Simulation summary

LDA run on InCdRbCl6 (P312, no. 149) finished: average electron effective mass = 0.55 m₀
LDA run on W2SeTe3 (Pmc2_1, no. 26) (remark: doubtful) finished: average electron effective mass = 0.49 m₀
rev-vdW-DF2 run on MoWS2Se2 (Pmc2_1, no. 26) finished: average electron effective mass = 0.62 m₀
r²SCAN run on In2SrN2 (P6_3/mmc, no. 194) finished: average electron effective mass = 0.10 m₀